VIr3 in I4/mmm, Au substituting for Ir (site 2 of 2), 1 in 24 by AM05 (remark: doubtful: it includes the strain energy of another functional's geometry) => substitution energy 1.1 eV
Cr3Ge2 in #187, Ga dopant on a Ge site (Ga_Ge) (3-fold site), site fraction 1/12 by rVV10 (remark: doubtful: it includes the strain energy of another functional's geometry) => substitution energy 0.0 eV